With DFT (PBEsol), we obtain for Ge substituting for Bi (3-fold site) in monoclinic LuBiO3 (space group No. 9) (1 in 8) a ⟨d⟩ from the doped site to its 3 NNs of 1.778 angstrom and a volumetric strain based on volume per atom of -3.055 %.